{"compound": "β-Si₃N₄", "system": "Re_Si defect, spin state with total moment 0 μB for defect charge -1 and 1 μB for defect charge -2, metastable form of the defect at charge -2", "method": "DFT-r2SCAN", "remark": "one charge is never the lowest (negative U); this method missed its lab check", "charge-state transition level (-/2-) referenced to the VBM [eV]": 4.34, "charge-state transition level (-/2-) under the CBM [eV]": 0.64}
{"compound": "InGaZnO₄ in the amorphous state", "system": "O atom (bonded to 2 In, 1 Ga and 1 Zn; to 1 In, 1 Ga and 2 Zn without the defect; 2.35 Å from the defect) at an O vacancy (charge +2; the missing O was bonded to 1 In and 3 Zn; nearest metals Zn at 2.0 Å, In at 2.2 Å, Zn at 2.4 Å, Zn at 2.7 Å and Zn at 3.3 Å)", "method": "DFT-r2SCAN", "remark": "such values missed their lab check; a learned potential made the glass; includes a lasting rearrangement of the glass", "¹⁷O C_Q [MHz]": 2.65, "electric field gradient asymmetry parameter": 0.71}
{"compound": "Si vacancy in the terminating Si layer of C40 TaSi₂(101̄2)", "system": "most stable termination, unreconstructed", "method": "RPBE", "remark": "not checked against measurements; uses lower magnetic states in which it wasn't relaxed; this ideal face wouldn't be stable in equilibrium", "300 °C effective formation energy referred to the bulk crystal at stoichiometry [eV]": 0.75}
{"compound": "Si(OSiH₃)F₂–OSiH₃ + H2O (aqueous Si–O cleavage, SiO₂ cluster model)", "system": "3 additional explicit water molecules, pure water, associative mechanism", "method": "ωB97M-V/SMD//B3LYP-D4", "remark": "this method missed its lab check", "reactant complex (RC) electronic energy relative to infinitely separated reactants [kJ/mol]": -29.4, "electronic energy of the first transition state (Si-O bond formation) relative to the separated reactants [kJ/mol]": -16.8, "relative electronic energy of the first intermediate (adduct, separated reactants = 0) [kJ/mol]": -33.6, "electronic energy of the second saddle point (H transfer) relative to the separated-reactant asymptote [kJ/mol]": -19.0, "electronic energy of the second intermediate (adduct) relative to the isolated reactants [kJ/mol]": -32.7, "electronic energy of TS3 (H transfer) relative to the separated reactants [kJ/mol]": -13.8}
{"compound": "clean W(110)", "system": "C atom (bonded to H and 2 N, and to 2 W of the surface) of intact adsorbed 1,2,4-triazole, coverage 0.88 × 10¹⁴ cm⁻²", "method": "r2SCAN+rVV10", "carbon–hydrogen bond length [Å]": 1.10, "smallest bonded C–N distance [Å]": 1.43, "longest C–N bond [Å]": 1.50, "shortest C–W_surf bond distance [Å]": 2.38, "distance from C to the farthest surface W atom bonded to it [Å]": 2.43, "z − z(top heavy atom of the adsorbate-free surface) [Å]": 1.9}
{"compound": "W(C₂H₄)₂(CO)₄ in the solid state", "system": "molecular crystal, space group Aea2, 2 formula units per primitive cell", "method": "PBE0-D4//rev-vdW-DF2", "remark": "the same calculation in rev-vdW-DF2 missed its lab check on differences between like compounds; melting and decomposition are ignored; this method overstates metal-organics' vapor pressures, on average over tenfold", "log10 of the vapor pressure in Pa at -25 °C": 0.7, "log10 of the vapor pressure in Pa at 25 °C": 3.2, "log10 of the vapor pressure in Pa at 75 °C": 4.9, "temperature giving 1 Torr saturation vapor pressure over the solid [K]": 274}
{"compound": "Pbca-HfO₂ (antipolar orthorhombic polymorph)", "system": "pinned to the (111) surface mesh of the polar phase at -1% biaxial strain, own lowest-energy film orientation", "method": "r2SCAN+rVV10", "Hf effective coordination number": 6.9, "average bond length lav of Hf [Å]": 2.128, "O effective coordination number": 3.5, "average bond length lav of O [Å]": 2.126}
{"compound": "perovskite SrTiO3 with 1 In for Ti and 1 interstitial H in 4 formula units", "system": "lowest arrangement found, stress-free, space group P1, pseudocubic axes a ≤ b ≤ c", "method": "DFT (LDA)", "remark": "not checked against measurements; the cell is polar, so this may be a frozen ferroelectric's response; omits the quantum motion that keeps real SrTiO3 non-polar; includes local shifts around the defects", "P_ion (formal charges) [μC/cm²]": 12.8}
{"compound": "surface-fluorinated bixbyite In₂O₃(111) (F coverage: 3.4 atoms/nm²)", "system": "reaction In* + 3 F* + 3 CH3OH(g) → In vacancy + In(OCH3)3(g) + 3 HF(g) at a top In atom (originally bonded to 3 O and 3 F), surface area of 1.78 nm² per cell", "method": "HSE06-D3(BJ)//r2SCAN+rVV10", "remark": "r2SCAN+rVV10 missed its lab check on which materials etch", "net reaction energy per atom removed [eV]": 7.17}
{"compound": "PbPd₂Lu₂", "space_group": "No. 127", "system": "at the r2SCAN equilibrium geometry", "method": "r2SCAN + Boltzmann transport with a constant mean free path", "remark": "this method missed its lab check; the bands' parts of the mean Hall coefficient nearly cancel, so unequal scattering could change even its sign", "single-band carrier concentration at 295 K from the absolute value of the mean RH [×10²² cm⁻³]": 24.3, "Hall mobility at 295 K divided by the mean free path in nm [cm2/V·s]": 0.176}
{"compound": "reaction AlH(dmap)* → AlH* + dmap* on Al/Ni-terminated NiAl(110)", "system": "dmap: 1-dimethylamino-2-propoxide", "method": "harmonic transition-state theory on rev-vdW-DF2", "remark": "this method missed its lab check on barriers", "log10(kf/s⁻¹) at 200 °C": -3.5, "log10(kf/s⁻¹) at 300 °C": -0.5, "log10(kf/s⁻¹) at 400 °C": 1.6, "log10(k_rev/s⁻¹) at 300 °C, per site at unit coverages": 6.7}
{"compound": "surface reaction CH₂CH_ads → CH₂C_ads + H_ads on NiSi(111), Ni/Si termination", "method": "rev-vdW-DF2", "TS C···H distance (bond cleavage) [Å]": 1.62, "magnitude of the imaginary vibrational wavenumber at the saddle point, slab kept rigid [cm-1]": 1316, "transition-state net Bader charge of the adsorbate [e]": -1.89, "zero-point energy correction to the forward activation energy [eV]": -0.20}
{"compound": "gaseous Mo(Me-amd)2⁺", "system": "quartet, cation of: bis(N,N'-dimethylacetamidinato)molybdenum", "method": "ωB97M-V//ωB97X-D3(BJ)", "remark": "the doublet is spin-contaminated, so the true gap may differ much", "doublet–quartet electronic energy gap (ED − EQ) [eV]": 0.25}
{"compound": "the gas-phase dissociative electron attachment e⁻ + Ta(O)H(OiPr)2 → TaH(OiPr)2⁻ + O", "method": "ωB97M-V//ωB97X-D3(BJ)", "remark": "not checked against measurements", "0 K thermochemical threshold energy [eV]": 8.13}
{"compound": "zircon-type HfSiO₄", "system": "Ge_Hf defect, charge -1, spin 1/2, about C2v symmetry, nucleus: O with 1 Si at 1.62 Å, 1 Ge at 2.10 Å and 1 Hf at 2.12 Å, 2.1 Å from the atom with the most spin, mean of 2 alike", "method": "PBEsol on HSE06 geometries", "remark": "this charge is never the stable one", "isotropic ¹⁷O hyperfine constant A_iso [MHz]": -11.8, "¹⁷O dipolar hyperfine coupling T (A∥ = a_iso + 2T) [MHz]": -6.55, "electric quadrupole interaction constant eQV_zz/h of O-17 [MHz]": 3.19, "spin density integrated over the atom's Voronoi cell [electrons]": 0.041}
{"compound": "a-SiCN:H with 21 at.% H (modeled as Si₄₆N₃₂C₂₆H₂₈)", "system": "reaction Si-N + H2O → Si-OH + H-N of one molecule with one Si-N bond, scission of a representative 1.79 Å bond, with 4 N around the attacked silicon and 3 Si around the leaving nitrogen, whose other bonds lie 115° and 124° from it", "method": "PBE0-D3(BJ) on r2SCAN+rVV10 geometries", "remark": "barely checked against measurements; the glass is a bond-switching model; this glass's gap and easiest reactions may be those of defects; probably about 0.2 eV too low, to judge by coupled cluster on molecules", "energy of the transition state with respect to the separated reactants (free molecule and glass) [eV]": 1.82}